First-principles data

- CrCo2Zn3 [Cmmm, No. 65]: r²SCAN electronic DOS in a window of about ±0.2 eV centered on the Fermi energy 0.491 states/eV per atom, spin polarisation of the electronic states near the Fermi level -18.11 %, max. atomic spin moment m_s 3.112 μB